Computed values

crystal & method & Hirshfeld charge on the Rh in the first product [e] & Br-H distance (new bond in the second product) [Å] & Br-H Mayer bond order (new bond in the second product) & Hirshfeld charge on the Br in the second product [e] \\
\hline
gas-phase abstraction Rh(EtCp)(CO)2 + Br → Rh(cyclo[C(CHCH3)CHCHCHCH])(CO)2 + HBr & ωB97X-D3(BJ) & 0.21 & 1.42 & 0.99 & -0.10 \\